DFT results

| Formula | System | Theory | net spin within the atom's Voronoi cell [electrons] | s contribution to the site's PAW-sphere spin magnetisation [electrons] | Spin-up minus spin-down p occupation in the atom's PAW sphere [electrons] | Nd↑ − Nd↓ in the atom's PAW sphere [electrons] |
|---|---|---|---|---|---|---|
| baddeleyite-type hafnium oxide | Zr–Sc complex (ZrHf–ScHf), charge +1, spin 1, about C1 symmetry, nucleus: Sc with 7 O at 2.11 to 2.21 Å, part of the defect, 2.16 Å from the atom with the most spin | HSE06 | -0.015 | -0.002 | -0.003 | -0.016 |